Computed values

At the r2SCAN+rVV10 with HSE06 band edges level, Pnma MoO3 (100) grown on Fm-3m CaO (100) shows a barrier height for holes going from the film to the substrate of -1.73 eV and a barrier height for electrons going from the substrate to the film of -3.84 eV.
According to r2SCAN+rVV10 with HSE06 band edges, Cc Ga2Se3 (010) grown on F-43m GaSb (110) has a barrier height for holes going from the film to the substrate of -1.05 eV and a barrier height for electrons going from the substrate to the film of 0.394 eV.
At the r2SCAN+rVV10 with HSE06 band edges level, P-3m1 MgBr2 (0001) grown on I-42d CuInSe2 (101) shows a barrier height for holes going from the film to the substrate of -2.34 eV and a barrier height for electrons going from the substrate to the film of 2.37 eV.
According to r2SCAN+rVV10 with HSE06 band edges, Pbca PdS2 (001) grown on P4_2/mnm SnO2 (100) has a barrier height for holes going from the film to the substrate of 2.85 eV and a barrier height for electrons going from the substrate to the film of 0.907 eV.